{"compound": "*CHCHCHCHCH + *O → *CHCHCCHCH + *OH on Rh(100)", "method": "r2SCAN+rVV10//rev-vdW-DF2", "remark": "the same calculation in rev-vdW-DF2 missed its lab check", "activation barrier from the separately adsorbed reactants [eV]": 1.36}
{"compound": "*Ir(CH2CHCH2)2 + *O → *Ir(CH2CHCH2)(CH2CHCH) + *OH on Ir(100)", "method": "RPBE//rev-vdW-DF2", "activation barrier from the separately adsorbed reactants [eV]": 0.88}
{"compound": "SiH4_ads + Br_ads → SiH3_ads + HBr_ads on the Si termination of hexagonal MoSi2(10-11)", "method": "RPBE//rev-vdW-DF2", "remark": "the surface itself rearranges", "activation barrier from the separately adsorbed reactants [eV]": 1.83}
{"compound": "reaction Ru(C2H5)Cp(CO)2* + O* → Ru(C2H5)(CO)2* + cyclo[CH(O)CHCHCHCH]* on Ru(0001) precovered with 7.5 O per nm²", "system": "simulation cell of 1.59 nm² in the surface plane", "method": "r2SCAN+rVV10//rev-vdW-DF2", "remark": "the same calculation in rev-vdW-DF2 missed its lab check on clean surfaces' barriers; an adsorbed state may be short-lived; the barrier may be far too high, as the path may not begin at the reactant's lowest pose; the barrier may be too low, as DFT didn't follow the whole path; DFT didn't follow the whole path", "activation barrier from the separately adsorbed reactants [eV]": 3.09}
{"compound": "the reaction ZrCpCl3* + AlI2* → ZrCpCl2* + AlClI2* on Al-terminated D023-ZrAl3(110)", "method": "RPBE//rev-vdW-DF2", "activation barrier from the separately adsorbed reactants [eV]": 0.46}